First-principles data

r²SCAN predicts that Cu_Co at the Si-terminated CoSi2(111)/Ru(0001) coincidence interface (substitutional Co site, distance to interface 1.4 Å, area per solute atom 0.86 nm², surface unit cell ratio 7:13, rotation angle 5.2°, Ru strain 2% and 2%) (remark: not checked against measurements; an idealized interface, with no sites tried inside the Ru) has a segregation energy from a substitutional site in bulk CoSi2 (negative if bound) of 0.18 eV.